{"formula": "gaseous WHCl3⁺", "case": "doublet, cation of: trichlorohydridotungsten", "xc": "ωB97X-D3(BJ)", "widest Cl–W–H angle [degrees]": 101}